Crystal  Method  Remark  Adsorption energy vs. the gas-phase atom in the incorporated or restructured geometry [eV]
a single W adatom on Pt(100)  r2SCAN+rVV10  this method missed its lab check on metal adatoms; a lower site may have been missed; one such structure, met by chance  -8.908